trigonal Ge2 Ir2 La1 Mg1 in No. 164 / DFT-PBEsol / DOS near E_F (about ±0.4 eV) 0.480 states/eV per atom